{"compound": "gas-phase ligand exchange Rh(C2H4)2(acac) + Si2H6 → RhH(C2H4)2 + CH3C(O)CHC(CH3)OSiH2SiH3", "system": "acac: acetylacetonate", "method": "PBE0-D3(BJ)//ωB97X-D3(BJ)", "remark": "not checked against measurements; the saddle lies below the separated products", "enthalpy of the singlet transition state relative to the separated reactants at 298 K [kJ mol⁻¹]": 78.0}
{"compound": "β-Si3N4(0001) surface terminated with 6.0 NH2 and 6.0 NH per nm²", "system": "band of the skeletal bend at CH bonded to two C and Hf (mixed with the bend of CH bonded to two C and Hf; 2 modes per cell) at the reacting site after the step N-H* + Hf(MeCp)2Me(OMe) → N-Hf(MeCp)2(OMe)* + CH4, cell area 1.5 nm²", "method": "rev-vdW-DF2", "remark": "not checked against measurements; the product may have lower forms", "IIR per cell (E ⊥ surface) [km/mol]": 13}
{"compound": "Al(CH3CH(CH2)CH3)(acac) adsorbed on Al-terminated NiAl(100)", "system": "acac: acetylacetonate", "method": "r2SCAN+rVV10//rev-vdW-DF2", "remark": "the same calculation in rev-vdW-DF2 missed its lab check", "reaction energy to form it from solid aluminum and gaseous CH4, H2O and H2 [eV]": 3.57}
{"compound": "wurtzite AlN with Li on 8.33% of the cation sites and Hf on 16.7% of the cation sites", "system": "stress-free, one quasi-random Al36Hf8Li4N48 cell, uniform polarization reversal through the layered hexagonal structure", "method": "DFT-PBEsol", "remark": "not checked against measurements", "polarization reversal barrier [meV per formula unit]": 75.8, "energy of the switched state referenced to the as-built state, dopants staying on the same sites [meV per formula unit]": 2.6, "Ps = ΔP/2 along the c axis [μC/cm2]": 118.2}
{"compound": "gaseous Mo(allyl)(CO)2", "system": "name: (allyl)dicarbonylmolybdenum", "method": "binary-encounter-Bethe (BEB) theory on G0W0 levels//ωB97X-D3(BJ)", "remark": "not checked against measurements; a ground state's spin is unsure", "total EI cross section (50 eV) [Å²]": 20.3, "total EI cross section (70 eV) [Å²]": 21.4, "total EI cross section (100 eV) [Å²]": 20.9, "total EI cross section (200 eV) [Å²]": 16.8, "total EI cross section (500 eV) [Å²]": 9.97, "total EI cross section (1000 eV) [Å²]": 6.07}
{"compound": "F-substituted 2H-WS2 (P63/mmc, 6.25% of the S sublattice, 2.3×10²¹ dopants/cm³)", "system": "bulk van der Waals crystal, ordered neutral dopants, lattice fixed at undoped-host r2SCAN+rVV10 values, m (Cs) site, without spin-orbit coupling", "method": "HSE06 on r2SCAN+rVV10 geometries", "remark": "not checked against measurements; another form is close in energy, and other methods may prefer it", "shift on doping of the fourth-lowest level into which the conduction band edge splits (majority spin) [eV]": 0.258, "spectral weight of the fourth-lowest level into which the conduction band edge splits (majority spin) [%]": 22}
{"compound": "bare h-La2O3(0001)", "system": "C atom (bonded to 3 F and C; one of 2 alike) of intact adsorbed hexafluoroacetylacetone (enol), areal coverage of 0.83 per square nanometer", "method": "HSE06 ΔSCF on r2SCAN+rVV10 geometries", "remark": "not checked against measurements; a little less sure, as it converged slowly", "core-level C 1s binding-energy shift relative to C bonded to 3 F and C in gaseous Hhfac, a mean over 2 such atoms [eV]": -2.19}
{"compound": "β-phase Ga2O3(-201) with an amorphous Al2O3 overlayer", "system": "O atom (bonded to 3 Ga at 1.88 to 1.91 Å; 2.7 Å from the defect's centre; 1.0 Å into the β-Ga2O3 from the interface) at interstitial H (charge -1; 1.1 Å into the amorphous Al2O3 from the interface) in a stack", "method": "HSE06 ΔSCF", "remark": "atoms' shifts narrowly missed their lab check; one small model of the interface; the glass has partly ordered", "ΔBE (O 1s, same atom, with defect minus without) [eV]": -0.66}
{"compound": "F-43m AlSb with [Mg_Al] = 1.1×10²¹ cm⁻³ (6.25% of Al sites)", "system": "regular array of uncharged dopant atoms, r2SCAN+rVV10-optimized cell of the undoped host, spin-orbit effects omitted", "method": "LAK on r2SCAN geometries", "remark": "not checked against measurements", "penetration of the Fermi level into the valence band [eV]": 0.246, "E_CBM − EF [eV]": 1.869}
{"compound": "hydroxylated (-111) face of monoclinic-phase ZrO2 bearing 4.5 bridging OH groups per square nanometer", "system": "surface O atom (bonded to H and Zr, and to Mg of the adsorbate; 0.5 Å above the adsorbate-free surface's top heavy atom) beside intact adsorbed MgCp2, areal coverage of 0.75 per square nanometer", "method": "r2SCAN on r2SCAN+rVV10 geometries", "remark": "partly dissociated, with a bond stretched by over 18%; a bond of the surface opens", "Bader effective charge of oxygen in the ground state [e]": -1.35, "net Bader charge of the core-ionized oxygen atom, core-hole charge included [e]": -0.90}
{"compound": "reaction Cu(Me-amd)* + H* → Cu* + HMe-amd* on Al/Cu-terminated η2-CuAl(001) (axes b < c < a)", "system": "HMe-amd: N,N'-dimethylacetamidine, Me-amd: N,N'-dimethylacetamidinate", "method": "harmonic transition-state theory on optB88-vdW//rev-vdW-DF2", "remark": "the same calculation in rev-vdW-DF2 missed its lab check on barriers; the saddle is only one stage's, and another may be higher; DFT didn't follow the whole path", "lg(kf/s⁻¹) at 200 °C, site-normalised, unit coverages": -4.0, "lg(kf/s⁻¹) at 300 °C, site-normalised, unit coverages": -1.2, "lg(kf/s⁻¹) at 400 °C, site-normalised, unit coverages": 0.8, "log10 of the reverse reaction rate per site in s⁻¹ at unit coverages and 300 °C": 1.2}
{"compound": "a-In–Ga–Zn–O with cation ratio In:Ga:Zn = 5:1:3", "system": "O atom (bonded to 3 In at 2.08 to 2.17 Å), quenched structure 6, no defects", "method": "HSE06 on r2SCAN geometries", "remark": "such values missed their lab check; a learned potential made the glass", "nuclear quadrupole coupling constant C_Q of ¹⁷O [MHz]": 5.20}
{"compound": "a-In–Ga–Zn–O with cation ratio In:Ga:Zn = 2:1:1", "system": "O atom (bonded to 2 In and 1 Ga; 2.61 Å from the defect) at interstitial H (charge -1; as H on metal; nearest metals In at 1.8 Å, In at 2.1 Å, In at 2.8 Å, Ga at 3.1 Å and In at 3.2 Å)", "method": "DFT-r2SCAN", "remark": "not checked against measurements; a learned potential made the glass; usually not the lowest form at this charge; without the cell's charged background, about 0.2 eV higher per unit of positive charge; with the core hole its sign may differ", "initial-state chemical shift of the O 1s binding energy from its mean in the defect-free film [eV]": -0.25, "O 1s binding energy shift in the initial-state approximation, relative to the same atom without the defect [eV]": -0.19}
{"compound": "4H-SiC", "space_group": "P63mc", "system": "Mg on Si's site next to P on C's site, 4H polytype, charge +2, spin 3/2, on the quasi-cubic site of C and the quasi-cubic site of Si, about C3v symmetry, nucleus: Si with 4 C at 1.85 to 1.88 Å, 1.85 Å from the atom with the most spin, mean of 6 alike", "method": "r2SCAN on HSE06 geometries", "remark": "the isotropic part lacks core polarization", "²⁹Si Fermi contact term [MHz]": 9.61, "anisotropic part b of the silicon-29 hyperfine interaction (where A∥ = a + 2b) [MHz]": -0.23}
{"compound": "Si_C near the SiO2/4H-SiC heterointerface, model 3 with both polar faces", "system": "in 4H-SiC at a depth of 6.4 Å from its Si-face (0001) interface with SiO2 (no. 1), 4 Si in the site's first shell", "method": "DFT-HSE06", "remark": "one site in one model; one charge is only metastable; this method missed its lab check", "ε_vert(+2 → +1) − E_VBM of 4H-SiC [eV]": 0.13, "ionic relaxation energy in charge state +1 after a vertical transition from charge state +2 [eV]": 0.34, "mass-weighted displacement ΔQ between charge states +2 and +1 [amu^½ Å]": 1.3}
{"compound": "amorphous GaZnO_x (Ga/Zn = 2/1)", "system": "Zn atom (bonded to 4 O; 1.69 Å from the defect) at an O vacancy (charge +2; the missing O was bonded to 2 Ga and 1 Zn; nearest metals Zn at 1.7 Å, Ga at 2.2 Å, Ga at 2.6 Å, Ga at 3.1 Å and Zn at 3.1 Å)", "method": "HSE06 on r2SCAN geometries", "remark": "such values missed their lab check; a learned potential made the glass; includes a lasting rearrangement of the glass", "⁶⁷Zn quadrupolar coupling constant C_Q [MHz]": -14.7}
{"compound": "Al2Pt", "space_group": "Fm-3m, no. 225", "system": "In impurity, Δμi ≤ 0 and vacancy E_f ≥ 0 as the only bounds on the rich limits, no limits from other compounds", "method": "PBEsol on r2SCAN geometries", "remark": "the same calculation in r2SCAN missed its lab check", "equilibrium activation energy for diffusion by the Al vacancy mechanism, relative to its most stable site (Pt-rich limit) [eV]": 1.96, "equilibrium activation energy Q for diffusion via Al vacancies in the Al-rich limit, measured from its lowest-energy site [eV]": 3.70}
{"compound": "bare (110) face of In0.5Ga0.5As", "system": "C atom (bonded to 3 H and C) of intact adsorbed EtSH, areal coverage of 0.69 per square nanometer", "method": "r2SCAN on r2SCAN+rVV10 geometries", "remark": "the alloy is an ordered stand-in", "Bader effective charge of carbon in the ground state [e]": 0.05, "net Bader charge of the core-ionized carbon atom, core-hole charge included [e]": -1.09, "change in adsorbate Bader electron population from the ground state to the core-hole state (overestimates electron transfer)": 0.19}
{"compound": "MoP", "space_group": "P-6m2, no. 187", "system": "O(i) diffusion", "method": "PBEsol on rescaled r2SCAN geometries", "remark": "not checked against measurements", "migration energy for three-dimensional diffusion excluding zero-point energy [eV]": 2.25, "3D diffusion barrier with r2SCAN zero-point correction [eV]": 2.23}
{"compound": "surface decomposition of AlH(CH3)Cl* to AlH(CH3)* + Cl* on the Al termination of Ni2Al3(10-11)", "method": "rev-vdW-DF2", "remark": "an earlier saddle may be higher", "stretched Al-Cl bond length in the TS geometry (bond breaking) [Å]": 3.18, "absolute value of the transition-state imaginary frequency, frozen slab [cm⁻¹]": 42, "net adsorbate charge at the transition state from Bader analysis [e]": -1.24, "E_ZPE(TS) − E_ZPE(IS) [eV]": 0.00}
{"compound": "reaction AlH(hfac)* → Al(hfac)* + H* on Cu(111)", "system": "hfac: hexafluoroacetylacetonate", "method": "r2SCAN+rVV10//rev-vdW-DF2", "remark": "the same calculation in rev-vdW-DF2 missed its lab check", "barrier height from the adsorbed reactant to the transition state [eV]": 0.19}
{"compound": "gaseous Sc(SH)3", "system": "name: tris(sulfanyl)scandium", "method": "G0W0@ωB97X-D3(BJ)//ωB97X-D3(BJ)", "remark": "not checked against measurements", "ionization energy of occupied level 1, counted from the highest, degenerate levels grouped [eV]": 10.1, "ionization energy of occupied level 2, counted from the highest, degenerate levels grouped [eV]": 10.2, "ionization energy of occupied level 3, counted from the highest, degenerate levels grouped [eV]": 10.6, "ionization energy of occupied level 4, counted from the highest, degenerate levels grouped [eV]": 11.4, "ionization energy of occupied level 5, counted from the highest, degenerate levels grouped [eV]": 13.8, "ionization energy of occupied level 6, counted from the highest, degenerate levels grouped [eV]": 14.2}
{"compound": "N interstitial near the amorphous Al2O3/amorphous InGaZnO4 interface", "system": "1.1 Å into the amorphous InGaZnO4 from interface 1, bonded to 1 Ga + 2 O at charge +3, bonded to 1 Al + 1 Ga + 1 O + 1 Zn at charge -1, Fermi level at the VBM of amorphous InGaZnO4, against N2 molecules", "method": "HISS", "remark": "one site in one model; not checked against measurements", "defect formation energy E_f for q = +2 [eV]": -2.05, "defect formation energy E_f for q = +1 [eV]": 0.26, "defect formation energy E_f for q = 0 [eV]": 2.97, "defect formation energy E_f for q = -1 [eV]": 6.03}
{"compound": "indiffusion of atomic fluorine at the cobalt/silicon-terminated CoSi(100) surface", "system": "1.3 × 10¹⁴ F atoms/cm², migration from the most favorable site no deeper than 2.15 Å to the most favorable one 2.15–4.3 Å deep", "method": "rev-vdW-DF2", "remark": "not checked against measurements; the saddle leads to a state with a displaced host atom; not the effective barrier, as the route passes a lower minimum that would trap the atom", "energy of the saddle point relative to the starting site, without zero-point energy [eV]": 0.71}